First-principles data

1. carbon ditelluride (CTe2) (space group Cmce): r²SCAN+D3(BJ) (remark: without LO-TO splitting) highest zone-center phonon frequency 1101 cm⁻¹